Calculated properties

1. Mg3ZnSe4 (R-3m): r²SCAN+D3(BJ) atomic volume 19.7 A^3/atom